Computed values

optB86b-vdW run on ZrTaS4 [P2/m] finished: exfoliation energy normalised by in-plane area = 26.2 meV/Å^2
r²SCAN+rVV10 run on Pd3CuGa [Cmcm] finished: net magnetic moment μ = 0.00 μB/atom
r2SCAN run on ThAu2In [Fm-3m] finished: mass density = 13.49 g/cm³, energy above the convex hull of competing phases = -40 meV/atom, atomisation energy per atom = 4.49 eV per atom, D(E_F) = 0.48 per eV per atom
r2SCAN run on Sm8ZrPd7Sb16 [I-4m2] finished: modulus of rigidity = 31 GPa, elastic modulus = 81 GPa
HSE06 run on TmCuMo2O8 [P2/c] (remark: 4f levels left out) finished: calculated smallest direct gap = 2.17 eV, calculated E_g (with SOC) = 1.92 eV
r2SCAN run on Sc2CuAl3 [P63/mmc] (remark: the magnetic order is undecided) finished: site magnetic moment (max.) = 0.10 Bohr magnetons, magnetization = 0.04 T, spin polarization ratio at the Fermi energy (absolute value) = 13 %, lowest energy among non-FM spin configurations, referenced to FM = 0.0 meV per magnetic atom
r2SCAN run on Sc5Au2Sb [I4/mcm] finished: average vacancy-set energy = 1.73 eV
the study of doping limits (r²SCAN+rVV10, against HSE06's band edges) run on YCuTe2 [P2/m] finished: E_C − E_F at the n-type doping limit = 0.438 eV, p-type dopability limit above the valence band edge = -0.34 eV
GW (G0W0@r²SCAN) run on lanthanum cerate [Fd-3m], start: r²SCAN finished: calculated band gap E_g = 4.43 eV
r2SCAN run on Ba2CdAs2 [Ibam], elements: metals (remark: another defect is cheaper) finished: E_form of the lowest-energy stoichiometric antisite pair = 2.48 eV
an independent-particle absorption spectrum (r²SCAN, shifted to HSE06's gap) run on Ag2GeS3 [Cmc21], gap: HSE06, wavelength: 589, thickness: 500 finished: calculated absorption onset offset E_onset − E_g = 0.19 eV, optical constant n at 589 nm = 2.95, Δn at 589 nm = 0.156
HSE06 run on SmBiTe3 [R3m] (remark: 4f levels left out) finished: calculated smallest direct gap = 1.42 eV